Lu2NbVO8 (C2), at 4.5 GPa by PBEsol → cell parameter a 6.929 Å, unit-cell edge length b 10.71 Å, lattice constant c 4.938 Å, volumetric mass density 7.680 g/cm^3, mean distance to the closest neighbouring atom 1.869 Å, min. Lu–1NN distance 2.206 Å
Ag3AuZn (Cm, no. 8), Cm site ordering, fraction of unlike pairs = 56% by r2SCAN (remark: doubtful: the k-mesh, or the interpolation on it, may be too coarse) → cell parameter a 8.916 Å, lattice constant c 6.244 Å, lattice angle β of the conventional cell 133.9 deg
Mo3W2Nb4 (P-3m1, no. 164), -0.5% (0001) biaxial strain by r2SCAN → cell parameter a 4.520 Å, lattice constant c 8.438 Å, volumetric mass density 11.42 g/cm^3, mean distance to the closest neighbouring atom 2.744 Å, min. W–1NN distance 2.720 Å, distance from W to its farthest first-shell neighbor 2.850 Å
AlKSe2O8 (P-3m1, no. 164), under 8 GPa pressure by r2SCAN → cell parameter a 5.162 Å, lattice constant c 6.573 Å, volumetric mass density 3.854 g/cm^3, mean distance to the closest neighbouring atom 1.723 Å, mean bond length between the K site and its 12 nearest neighbours 2.792 Å
VSe2 (R3m), at 0.5 GPa by r2SCAN+D3(BJ) → cell parameter a 3.324 Å, lattice constant c 18.84 Å, volumetric mass density 5.771 g/cm^3, mean distance to the closest neighbouring atom 2.486 Å, mean bond length between the Se site and its 3 nearest neighbours 2.486 Å
silicon(IV) oxide (P6_322, no. 182), uniaxially strained by -1.6% along [0001] by HSE06 → cell parameter a 5.120 Å, lattice constant c 8.416 Å, volumetric mass density 2.089 g/cm^3, mean distance to the closest neighbouring atom 1.598 Å, min. O–1NN distance 1.590 Å, distance from O to its farthest first-shell neighbor 1.606 Å [expt.: unstrained SiO2 (hexagonal): density = 2650 kg/m³, or 2.65 g/cm³ (298 K); unstrained SiO2 (β-tridymite (intermediate), P6322): a = 5.01 Å]
Nb2V2S5Se3 (Pm, no. 6), AFM, alternating (001) planes by rev-vdW-DF2 → cell parameter a 5.767 Å, unit-cell edge length b 3.320 Å, lattice constant c 11.95 Å, volumetric mass density 4.974 g/cm^3, mean distance to the closest neighbouring atom 2.424 Å
gamma-GeTe (Pnma) by r2SCAN+rVV10 → cell parameter a 12.01 Å, unit-cell edge length b 4.185 Å, lattice constant c 4.279 Å, volumetric mass density 6.184 g/cm^3, mean distance to the closest neighbouring atom 2.843 Å, min. Ge–1NN distance 2.843 Å [expt.: GeTe (R3m): density = 6.14 g/cm³]
Co4Fe8SiGe3 (P-43m, no. 215) by r2SCAN → cell parameter a 5.664 Å, volumetric mass density 8.483 g/cm^3, mean distance to the closest neighbouring atom 2.438 Å
N-niobia by HSE06 → cell parameter a 28.66 Å, unit-cell edge length b 3.784 Å, lattice constant c 17.66 Å, volumetric mass density 4.506 g/cm^3, mean distance to the closest neighbouring atom 1.847 Å, lattice angle β of the conventional cell 125.1 deg [expt.: Nb2O5 (phase not stated): density = 4.47 g/cm³ (theoretical (fully dense))]
chalcopyrite AgAlS2 (I-42d) by HSE06 → cell parameter a 5.737 Å, lattice constant c 10.38 Å, volumetric mass density 3.870 g/cm^3, mean distance to the closest neighbouring atom 2.338 Å, min. Ag–1NN distance 2.576 Å, distance from Ag to its farthest first-shell neighbor 2.576 Å [expt.: a = 5.72, c = 10.13 Å (chalcopyrite), density = 3.94 g/cm³ (chalcopyrite)]
Cu3Ag2Ru (P3m1, no. 156), +1.2% (0001) biaxial strain by PBEsol → cell parameter a 2.711 Å, lattice constant c 13.04 Å, volumetric mass density 10.16 g/cm^3, mean distance to the closest neighbouring atom 2.598 Å, min. Ag–1NN distance 2.706 Å, distance from Ag to its farthest first-shell neighbor 2.846 Å
TlDySe2 (R-3m, no. 166) by PBEsol → cell parameter a 4.113 Å, lattice constant c 22.66 Å, volumetric mass density 7.875 g/cm^3, mean distance to the closest neighbouring atom 2.947 Å [expt.: a = 4.19 Å (α-NaFeO2 type), density = 7.44 g/cm³ (α-NaFeO2 type, X-ray)]
HgMg5SSe5 (R3, no. 146) by HSE06 → cell parameter a 7.283 Å, lattice constant c 20.46 Å, volumetric mass density 3.969 g/cm^3, mean distance to the closest neighbouring atom 2.535 Å
Mo4ZrHfO16 (C2, no. 5), under 10 GPa pressure by r2SCAN → cell parameter a 11.48 Å, unit-cell edge length b 7.420 Å, lattice constant c 7.258 Å, volumetric mass density 5.776 g/cm^3, mean distance to the closest neighbouring atom 1.815 Å, min. Hf–1NN distance 2.075 Å
NbLu2LiO6 (P2_1/c, no. 14), +1.6% (010) biaxial strain by HSE06 → cell parameter a 5.339 Å, unit-cell edge length b 5.454 Å, lattice constant c 9.585 Å, volumetric mass density 7.577 g/cm^3, mean distance to the closest neighbouring atom 2.025 Å, min. Lu–1NN distance 2.179 Å
elemental nitrogen (Pa-3, no. 205) by r2SCAN+D3(BJ) → cell parameter a 5.406 Å, volumetric mass density 1.178 g/cm^3, mean distance to the closest neighbouring atom 1.106 Å [expt.: a = 5.67 Å (cubic, molecular centres on fcc lattice, 20 K), density = 1035 kg/m³ (solid, solid at low temperature)]
Mn3Fe7 (P3m1, no. 156) by r2SCAN → cell parameter a 2.444 Å, lattice constant c 19.39 Å, volumetric mass density 9.202 g/cm^3, mean distance to the closest neighbouring atom 2.388 Å
SnGeCSi5 (P222, no. 16), uniaxially strained by +1.5% along [001] by r2SCAN → cell parameter a 5.245 Å, unit-cell edge length b 5.333 Å, lattice constant c 5.464 Å, volumetric mass density 3.736 g/cm^3, mean distance to the closest neighbouring atom 2.180 Å, min. Si–1NN distance 2.031 Å
InCoSc3 (P6_3/mmc, no. 194) by r2SCAN → cell parameter a 6.898 Å, lattice constant c 5.094 Å, volumetric mass density 4.882 g/cm^3, mean distance to the closest neighbouring atom 2.610 Å
Ca5Mg4Al (P4/mmm) by r2SCAN → cell parameter a 3.901 Å, lattice constant c 19.75 Å, volumetric mass density 1.794 g/cm^3, mean distance to the closest neighbouring atom 3.375 Å
NiFeCo2S6 (R3, no. 146), uniaxially strained by -0.75% along [0001] by PBEsol → cell parameter a 5.646 Å, lattice constant c 14.69 Å, volumetric mass density 5.216 g/cm^3, mean distance to the closest neighbouring atom 2.183 Å, min. Co–1NN distance 2.175 Å, distance from Co to its farthest first-shell neighbor 2.270 Å
R-13 (Cmc2_1, no. 36), under 4 GPa pressure by HSE06+D3 → cell parameter a 6.597 Å, unit-cell edge length b 8.994 Å, lattice constant c 4.397 Å, volumetric mass density 2.659 g/cm^3, mean distance to the closest neighbouring atom 1.409 Å
Ag2PbSnO4 (P-6m2) by r2SCAN → cell parameter a 3.943 Å, lattice constant c 9.953 Å, volumetric mass density 7.505 g/cm^3, mean distance to the closest neighbouring atom 2.170 Å